PBEsol+DMFT run on NbVO₅ [Pmn2₁], Mo_Nb center, 12.5% Mo finished: largest lasting moment of a d shell in the paramagnet = 0.976 μB, largest instantaneous moment of a d shell = 1.647 μB
r2SCAN+D3(BJ)-ATM run on LuVO₄ [C2/c], Y_V center, 1 in 4 finished: net spin moment of the cell = 2 μB, largest spin moment on one atom = 0.600 μB
HSE06 hybrid DFT run on CaPb2SnTe2S2 [P2/m] finished: volume = 29.8 Å³/atom
LAK run on Sr2SnS3 [C2/c] (remark: doubtful: it includes the strain energy of another functional's geometry) finished: energy of formation = -1.77 eV/atom
r2SCAN meta-GGA run on Nb₂MoCu [P4/mmm], neutral Nb_Cu center, 32-atom cell finished: density of states within about 0.4 eV of the Fermi level = 0.741 states/eV per atom
HSE06 hybrid DFT run on MgY₂CoO₆ (112̄0) [R3̄], 10.8 Å film finished: electron affinity = 4.69 eV
DFT (PBEsol) run on Ba₄Ti₃O₁₀ [Fmm2], P_O center (site 2 of 4), 1 in 20 (remark: doubtful) finished: theoretical widest gap near the Fermi level = 0.772 eV
HSE06 hybrid DFT run on CoAu₅In₄ (0 1 0) [Cm], 8.8 Å film finished: net moment = 0.20 μB/atom